DFT-r2SCAN run on non-crystalline InGaZnO4 formed by cooling at 270 kelvin per picosecond, Ga atom (neighbours O at 1.85, 1.86, 1.86 and 1.89 Å; nearest metal In at 2.98 Å; 3.29 Å from the defect) at an O vacancy (charge +2; the missing O was bonded to 3 In and 1 Zn; nearest metals In at 1.8 Å, Zn at 2.2 Å, In at 2.4 Å, In at 2.6 Å and Zn at 3.3 Å) (remark: not checked against measurements; a learned potential made the glass; includes a lasting rearrangement of the glass; without the cell's charged background, about 0.2 eV higher per unit of positive charge; with the core hole its sign may differ) finished: initial-state Ga 1s binding-energy shift (relative to its element's mean in the defect-free film) = 0.58 eV, initial-state Ga 1s binding-energy shift (relative to the same atom without the defect) = 0.78 eV